DFT results

1. monoclinic Ta2Mo3S5Se5 in Cm, no. 8: r2SCAN+D3(BJ) ΔE_f -0.98 eV/atom
2. GeSi2 in P21/m, neutral Si-on-Ge antisite (next to 4 Si), 48-atom cell: LC-ωPBE theoretical width of the largest electronic gap close to E_F 5.409 eV, theoretical HOMO-LUMO gap 5.409 eV
3. (11-20) hexagonal Hf4AuC2P surface in P-6m2, no. 187, d_slab = 5.0 Å: HSE06 hybrid DFT (remark: doubtful: it includes the strain energy of another functional's geometry) surface energy per unit area 2.35 J m-2
4. orthorhombic La2STe2 in Cmc21, no. 36, Se_Te (10-fold site), 1-in-12 replacement: RS-DDH theoretical width of the largest electronic gap close to E_F 1.931 eV, theoretical HOMO-LUMO gap 1.931 eV
5. (11-20) rhombohedral Ba4SSe3 surface in R-3m, no. 166, d_slab = 9.2 Å: HSE06 hybrid DFT average nearest-neighbor distance 3.106 angstrom, distance between the top and bottom atomic planes of the slab 6.899 angstrom, shortest interatomic contact 3.025 angstrom
6. trigonal Mg2Zn4SeTe5 in P3m1, no. 156, V_Te^0 (site 4 of 5), 36 atoms per supercell, pure elements as reference: MACE-MPA-0 (machine-learned potential) defect formation enthalpy ΔH_f 3.16 eV
7. monoclinic Y4Ni4Ga in C2/m, no. 12: GGA-PBEsol density of states N(E) averaged over approximately E_F ± 0.4 eV 0.835 states/eV per atom
8. (010) monoclinic Gd2OS2 surface in P21/c, no. 14, d_slab = 10.4 Å: HSE06 hybrid DFT largest on-site spin moment 6.938 μB
9. orthorhombic Cs3ReO5 in Cmcm, no. 63, S_O (site 3 of 3), 1-in-20 replacement: HSE06 hybrid DFT theoretical width of the largest electronic gap close to E_F 3.186 eV, theoretical HOMO-LUMO gap 3.186 eV
10. L12 LaSn3 in Pm-3m, neutral Sn vacancy, 32-atom cell: GGA-PBEsol average outward displacement of the defect's nearest neighbors -0.037 angstrom, maximum change in position of a host atom 0.074 angstrom
11. tetragonal CdZn5Te6 in P-4m2, no. 115, Li_Zn (site 3 of 3), 1-in-10 replacement: HSE06 hybrid DFT theoretical width of the largest electronic gap close to E_F 1.998 eV, theoretical HOMO-LUMO gap 0.000 eV
12. (100) tetragonal BeCu2Br4 surface in I-42m, no. 121, d_slab = 11.2 Å: SCAN+rVV10 (remark: doubtful: it includes the strain energy of another functional's geometry) surface energy per unit area 0.23 J m-2